crystal & case & method & remark & segregation energy from the film's middle (negative if favorable) [eV per Mg] \\
\hline
unsupported ultrathin film of alpha-phase Al₂O₃ (corundum, R3̄c) consisting of 8 cation layers parallel to (101̄0) & indexed on a 4.8 × 4.8 × 13.0 Å cell, 2×1 cell, bare, doped with 2 Mg for Al and 1 O vacancy per 123 Å² cell, dopants in the second cation layer & r2SCAN on r2SCAN+rVV10 geometries & the same calculation in r2SCAN+rVV10 missed its lab check; includes a move of the O vacancy to the surface & -0.351 \\
freestanding HfO₂ membrane with (101) faces and 6 cation layers, derived from the tetragonal P42/nmc polymorph & 3.6 × 3.6 × 5.2 Å cell setting, bare surfaces, 1 Hf replaced by Mg in the topmost cation layer and 1 O removed from the slab per 45 Å² cell & LDA on r2SCAN+rVV10 geometries & the same calculation in r2SCAN+rVV10 missed its lab check; includes the doped film's leaving its phase; includes the doped film's leaving its phase with the dopants in the middle & -0.896 \\